First-principles data

compound & space group & method & heat of formation [eV per atom] \\
\hline
orthorhombic calcium platinum oxide Ca2PtO4 & Cmmm, #65 & SevenNet-l3i5 (machine-learned potential) & -2.01 \\